Simulation summary

Crystal  Space group  System  Theory  Remark  Result
Zr2PtNi(010) slab  P2_1/m  6.3 Å film  GGA-PBE  -  electronic density of states near the Fermi level (within about 0.2 eV) 1.030 states/eV per atom
WTiS2Se2  Cm  2D slab, 1 layer  DFT-LDA  doubtful  work function Φ 5.99 eV